Computed values

r2SCAN+U run on monoclinic MnPdRuO6 in #15 finished: Mn 3d orbital occupancy per atom = 4.9, mean energy of the filled manganese 3d states measured from the valence band edge = -3.90 eV, Pd 4d orbital occupancy per atom = 7.8, mean energy of the filled palladium 4d states measured from the valence band edge = -4.38 eV, Ru 4d orbital occupancy per atom = 5.6, mean energy of the filled ruthenium 4d states measured from the valence band edge = -4.25 eV
r2SCAN+rVV10 run on trigonal CoN2F2 in #164 finished: Co 3d orbital occupancy per atom = 7.2, mean energy of the filled cobalt 3d states measured from the valence band edge = -1.86 eV, N 2p orbital occupancy per atom = 3.0, mean energy of the filled nitrogen 2p states measured from the valence band edge = -6.23 eV, F 2p orbital occupancy per atom = 5.7, mean energy of the filled fluorine 2p states measured from the valence band edge = -5.18 eV
r2SCAN+U run on cubic Rb2CuFeCl6 in #225 finished: Cl 3p orbital occupancy per atom = 5.6, mean energy of the filled chlorine 3p states measured from the valence band edge = -3.16 eV
r2SCAN+rVV10 run on GdH2Cl in R-3m finished: Gd 5d orbital occupancy per atom = 1.9, Gd 4f orbital occupancy per atom = 7.1, mean energy of the filled gadolinium 4f states measured from the valence band edge = -4.76 eV, H 1s orbital occupancy per atom = 1.2, mean energy of the filled hydrogen 1s states measured from the valence band edge = -3.60 eV, Cl 3p orbital occupancy per atom = 5.3
r2SCAN+rVV10 run on triclinic C12H9Br3N2Zn in #2 finished: C 2p orbital occupancy per atom = 2.7, mean energy of the filled carbon 2p states measured from the valence band edge = -4.99 eV, Br 4p orbital occupancy per atom = 5.4, mean energy of the filled bromine 4p states measured from the valence band edge = -1.33 eV
r2SCAN meta-GGA run on orthorhombic BaAc2H8 in #71 finished: H 1s orbital occupancy per atom = 1.2, mean energy of the filled hydrogen 1s states measured from the valence band edge = -2.07 eV
r2SCAN meta-GGA run on orthorhombic Ag2HgSiO4 in #42 finished: Ag 4d orbital occupancy per atom = 9.9, mean energy of the filled silver 4d states measured from the valence band edge = -1.92 eV, Hg 5d orbital occupancy per atom = 9.8, mean energy of the filled mercury 5d states measured from the valence band edge = -5.96 eV, Si 3p orbital occupancy per atom = 0.9, mean energy of the filled silicon 3p states measured from the valence band edge = -4.88 eV
r2SCAN+rVV10 run on monoclinic Rb6AuH2Cl3 in #12 finished: Rb 4p orbital occupancy per atom = 6.0, mean energy of the filled rubidium 4p states measured from the valence band edge = -10.28 eV, Au 5d orbital occupancy per atom = 10, mean energy of the filled gold 5d states measured from the valence band edge = -1.76 eV, H 1s orbital occupancy per atom = 1.6, mean energy of the filled hydrogen 1s states measured from the valence band edge = -0.11 eV